We ran TASK on CoTeI (P2₁/m) and found that its harmonic mean of the directional hole effective masses is 1.320 m_e.
When ZrVAg (P4/nmm) is calculated with DFT (PBEsol), the theoretical band gap is 0.00 eV.
We ran HSE06+D3(BJ) on As₂PS₆ (P3̄1m) and found that its theoretical band gap is 0.00 eV.
When BaPt2Au3 (P6/mmm) is calculated with DFT (r2SCAN), the cell length a is 5.739 Å and the lattice parameter c is 4.425 Å.